gaseous Sn(OEt)4, name: tetraethoxotin by ωB97X-D3(BJ) -> Sn Hirshfeld charge 0.74 e, q_Hirshfeld(OEt) -0.18 e